Calculated properties

Within PBE0-D3(BJ), the gas-phase reaction TaF5(OH2) → TaF5 + H2O is found to have a reactant Ta-O distance to the leaving group of 2.267 Å, a total WMBO to the leaving ligand of 0.30, a relaxed force constant of the bond that breaks of 95 N/m, a QTAIM charge of the leaving ligand in the reactant of 0.08 e and an electronic dissociation energy with fragments kept at their geometries in the reactant of 119 kJ/mol.